First-principles data

crystal, space group, functional, result
intermetallic Mg₂In₂Bi, P-1, r²SCAN+rVV10, field gradient Vzz (Mg) 0.17 ×10²¹ V/m²; field gradient's asymmetry (Mg) 0.55; quadrupole coupling size (Mg) 0.838 MHz; highest NQR line (Mg) 0.239 MHz; field gradient Vzz (In) 6.82 ×10²¹ V/m²; field gradient's asymmetry (In) 0.13
CaHfAsP, R3m, r2SCAN, field gradient Vzz (Ca) -0.16 ×10²¹ V/m²; field gradient's asymmetry (Ca) 0.00; quadrupole coupling size (Ca) 0.162 MHz; highest NQR line (Ca) 0.035 MHz; field gradient Vzz (Hf) -4.29 ×10²¹ V/m²; field gradient's asymmetry (Hf) 0.00
intermetallic NbV₂Ir, Ama2, r2SCAN, field gradient Vzz (Nb) 10.8 ×10²¹ V/m²; field gradient's asymmetry (Nb) 0.09; quadrupole coupling size (Nb) 83.7 MHz; highest NQR line (Nb) 13.9 MHz
intermetallic SrAu₅Sn₂, Immm, r2SCAN, field gradient Vzz (Sr) 4.70 ×10²¹ V/m²; field gradient's asymmetry (Sr) 0.01; quadrupole coupling size (Sr) 34.6 MHz; highest NQR line (Sr) 5.77 MHz; field gradient Vzz (Sn) 11.5 ×10²¹ V/m²; field gradient's asymmetry (Sn) 0.45
MnPaP₂N₆, C2/c, r2SCAN, field gradient Vzz (Mn) 2.62 ×10²¹ V/m²; field gradient's asymmetry (Mn) 0.33; quadrupole coupling size (Mn) 20.9 MHz; highest NQR line (Mn) 6.15 MHz; field gradient Vzz (P) -3.79 ×10²¹ V/m²; field gradient's asymmetry (P) 0.46
CaAu6In2, C2/m, r2SCAN, field gradient Vzz (Ca) -1.75 ×10²¹ V/m²; field gradient's asymmetry (Ca) 0.57; quadrupole coupling size (Ca) 1.72 MHz; highest NQR line (Ca) 0.357 MHz; field gradient Vzz (In) 6.67 ×10²¹ V/m²; field gradient's asymmetry (In) 0.82
intermetallic Sr₂PdPt₃Ga₄, P-4m2, r2SCAN, field gradient Vzz (Sr) 1.39 ×10²¹ V/m²; field gradient's asymmetry (Sr) 0.87; quadrupole coupling size (Sr) 10.2 MHz; highest NQR line (Sr) 1.60 MHz; field gradient Vzz (Pd) 10.6 ×10²¹ V/m²; field gradient's asymmetry (Pd) 0.00
calcium yttrium scandium telluride (Ca₄Y₃ScTe₈), R-3m, r²SCAN+rVV10, field gradient Vzz (Y) -0.48 ×10²¹ V/m²; field gradient's asymmetry (Y) 0.41; field gradient Vzz (Sc) -0.39 ×10²¹ V/m²; field gradient's asymmetry (Sc) 0.00; quadrupole coupling size (Sc) 2.05 MHz; highest NQR line (Sc) 0.440 MHz
intermetallic Sr₃Ga₂Al₃, P6₃/mmc, r2SCAN, field gradient Vzz (Ga) -3.36 ×10²¹ V/m²; field gradient's asymmetry (Ga) 0.00; quadrupole coupling size (Ga) 13.9 MHz; highest NQR line (Ga) 6.96 MHz; field gradient Vzz (Al) 0.70 ×10²¹ V/m²; field gradient's asymmetry (Al) 0.74
lanthanum platinum antimonide (LaPt₅Sb), R-3, r2SCAN, field gradient Vzz (Sb) -27.2 ×10²¹ V/m²; field gradient's asymmetry (Sb) 0.00; quadrupole coupling size (Sb) 357 MHz; highest NQR line (Sb) 107 MHz
lanthanum nickel rhodium oxide (La₂NiRhO₆), C2/m, r²SCAN+U, field gradient Vzz (La) 14.0 ×10²¹ V/m²; field gradient's asymmetry (La) 0.93; quadrupole coupling size (La) 69.6 MHz; highest NQR line (La) 13.5 MHz; field gradient Vzz (Ni) 0.23 ×10²¹ V/m²; field gradient's asymmetry (Ni) 0.41
yttrium gold telluride (Y₅AuTe₄), I4/m, r²SCAN+rVV10, field gradient Vzz (Te) 5.08 ×10²¹ V/m²; field gradient's asymmetry (Te) 0.72
Fr₂K(CO₃)₂, C2/m, r2SCAN, field gradient Vzz (Fr) 23.1 ×10²¹ V/m²; field gradient's asymmetry (Fr) 0.01; field gradient Vzz (K) 2.07 ×10²¹ V/m²; field gradient's asymmetry (K) 0.01; quadrupole coupling size (K) 3.02 MHz; highest NQR line (K) 1.51 MHz
intermetallic Mg₂HfFe₉, R-3m, r2SCAN, field gradient Vzz (Mg) 0.33 ×10²¹ V/m²; field gradient's asymmetry (Mg) 0.00; quadrupole coupling size (Mg) 1.59 MHz; highest NQR line (Mg) 0.476 MHz; field gradient Vzz (Hf) 23.2 ×10²¹ V/m²; field gradient's asymmetry (Hf) 0.00
Au4Ga2Bi3, C2/m, r2SCAN, field gradient Vzz (Ga) -2.71 ×10²¹ V/m²; field gradient's asymmetry (Ga) 0.12; quadrupole coupling size (Ga) 11.2 MHz; highest NQR line (Ga) 5.62 MHz
iron nickel boride (Fe₂NiB₂), P4/mbm, r2SCAN, field gradient Vzz (B) -0.27 ×10²¹ V/m²; field gradient's asymmetry (B) 0.31; quadrupole coupling size (B) 0.267 MHz; highest NQR line (B) 0.136 MHz
nickel tin sulfide (NiSnS), Pca2₁, r2SCAN, field gradient Vzz (S) 1.03 ×10²¹ V/m²; field gradient's asymmetry (S) 0.74; quadrupole coupling size (S) 1.73 MHz; highest NQR line (S) 0.941 MHz
calcium rhodium silver boride (Ca₂Rh₅AgB₂), P4/mbm, r2SCAN, field gradient Vzz (Ca) 4.70 ×10²¹ V/m²; field gradient's asymmetry (Ca) 0.44; quadrupole coupling size (Ca) 4.63 MHz; highest NQR line (Ca) 0.973 MHz; field gradient Vzz (Ag) -3.85 ×10²¹ V/m²; field gradient's asymmetry (Ag) 0.00
scandium cobalt nickel carbide (ScCoNi₂C), P4/mmm, r2SCAN, field gradient Vzz (Sc) 0.64 ×10²¹ V/m²; field gradient's asymmetry (Sc) 0.00; quadrupole coupling size (Sc) 3.38 MHz; highest NQR line (Sc) 0.725 MHz; field gradient Vzz (Co) -1.73 ×10²¹ V/m²; field gradient's asymmetry (Co) 0.00
intermetallic MgCuSn, P-62m, r2SCAN, field gradient Vzz (Mg) 0.43 ×10²¹ V/m²; field gradient's asymmetry (Mg) 0.02; quadrupole coupling size (Mg) 2.05 MHz; highest NQR line (Mg) 0.616 MHz; field gradient Vzz (Sn) -12.2 ×10²¹ V/m²; field gradient's asymmetry (Sn) 0.92
AgTiS2, P63/mmc, r2SCAN, field gradient Vzz (S) 5.04 ×10²¹ V/m²; field gradient's asymmetry (S) 0.00; quadrupole coupling size (S) 8.46 MHz; highest NQR line (S) 4.23 MHz
Sr₂Ag₂NiO₂Se₂, I4/mmm, r2SCAN, field gradient Vzz (Ni) 15.7 ×10²¹ V/m²; field gradient's asymmetry (Ni) 0.00; quadrupole coupling size (Ni) 61.4 MHz; highest NQR line (Ni) 30.7 MHz; field gradient Vzz (O) 8.05 ×10²¹ V/m²; field gradient's asymmetry (O) 0.27
Ho2O2(CN2), P-3m1, r2SCAN, field gradient Vzz (C) -4.24 ×10²¹ V/m²; field gradient's asymmetry (C) 0.00; field gradient Vzz (O) -0.70 ×10²¹ V/m²; field gradient's asymmetry (O) 0.00; quadrupole coupling size (O) 0.434 MHz; highest NQR line (O) 0.130 MHz
In(NO₃)₃, Cc, r2SCAN, field gradient Vzz (In) 3.04 ×10²¹ V/m²; field gradient's asymmetry (In) 0.34; quadrupole coupling size (In) 56.7 MHz; highest NQR line (In) 9.36 MHz